First-principles data

r2SCAN meta-GGA predicts that the (001) surface of rutile TiO2 [P42/mnm] (5.9 Å film) has an electron affinity of 4.02 eV. As measured, TiO2 (rutile, P42/mnm) has an electron affinity of 4 eV.
DFT-LDA predicts that chalcopyrite magnesium silicon phosphide (110) (d$_{slab}$ = 4.1 Å) has an electron affinity of 4.73 eV.
DFT (PBE) gives In1 O3 Sc1 (0001) [#148] (d$_{slab}$ = 19.4 Å) an electron affinity of 3.25 eV.
DFT (PBEsol) gives Ge1 O4 Si1 (100) [#31] (d$_{slab}$ = 7.0 Å) an electron affinity of 5.82 eV.
PBE+D3 gives As1 In2 P1 (001) [#198] (d$_{slab}$ = 11.1 Å) an electron affinity of 4.36 eV.
PBEsol+D3 gives Mg1 O2 Zn1 (11-20) [#156] (d$_{slab}$ = 6.6 Å) an electron affinity of 3.30 eV.
PBE+D3(BJ) predicts that an ultrathin sheet of copper indium telluride (CuInTe$_2$) [#115] (5-layer-thick film) has an electron affinity of 4.18 eV.
r2SCAN meta-GGA gives a film, in (001) orientation, of scandium mononitride (ScN) (around 14 angstroms thick, outermost scandium swapped out for indium) an electron affinity of 3.46 eV.
DFT-LDA gives a sheet of InTe [P63/mmc] (2 layers) an electron affinity of 4.44 eV.
HSE06@PBE gives rock-salt NaCl (001) (d$_{slab}$ = 11.2 Å) an electron affinity of 1.36 eV. Measurements on NaCl (rock salt, Fm-3m) find an electron affinity of 0.5 eV (single crystal, from lowering of Na work function at Na colloids in NaCl, photoconductivity versus photoemission threshold).
DFT-LDA gives an ultrathin sheet of Sb4 Se1 Te5 [#12] (layer number N = 1) an electron affinity of 4.65 eV.
r2SCAN meta-GGA predicts that an ultrathin sheet of Ge2 S1 Se1 [#26] (layer number N = 1) has an electron affinity of 3.27 eV.
DFT (PBE) predicts that the (010) surface of sodium telluride (Na$_2$Te) [#62] (d$_{slab}$ = 4.8 Å) has an electron affinity of 2.08 eV.
DFT-LDA predicts that an ultrathin sheet of Ga1 In1 S2 [#160] (layer number N = 1) (remark: doubtful) has an electron affinity of 4.23 eV.
SCAN gives Mg1 S3 Zn2 (010) [#8] (d$_{slab}$ = 11.5 Å) an electron affinity of 2.96 eV.
DFT (PBE) gives the (11-20) surface of GeSi2C2Sn [P3m1] (5.3 Å film) an electron affinity of 4.42 eV.
DFT (PBE) gives α-quartz germanium oxide (0001) (d$_{slab}$ = 7.6 Å) an electron affinity of 5.35 eV.
HSE06 hybrid DFT predicts that an ultrathin sheet of antimony tritelluride (Sb$_2$Te$_3$) [#166] (2-layer-thick film) has an electron affinity of 4.26 eV.
DFT (PBEsol) predicts that a film, in (110) orientation, of indium(III) phosphide (InP) (around 8 angstroms thick, outermost phosphorus swapped out for antimony) has an electron affinity of 3.73 eV.
DFT (PBEsol) gives wurtzite aluminum nitride (10-10) [#186] (d$_{slab}$ = 5.4 Å) an electron affinity of 3.21 eV. In the lab, AlN (wurtzite, P63mc) shows an electron affinity of 1.9 eV (298 K).
DFT (PBE) predicts that the (010) surface of K2AgTaS4 [Fddd] (6.8 Å film) has an electron affinity of 2.59 eV.
DFT (PBE) predicts that Mg1 Pb1 Se1 Te1 (11-20) [#160] (d$_{slab}$ = 6.4 Å) has an electron affinity of 3.86 eV.
DFT-LDA gives Al3 In2 Sb5 (11-20) [#160] (d$_{slab}$ = 6.7 Å) an electron affinity of 4.89 eV.
HSE06 hybrid DFT gives an ultrathin sheet of In1 S1 Sb1 Te2 (remark: doubtful) an electron affinity of 5.09 eV.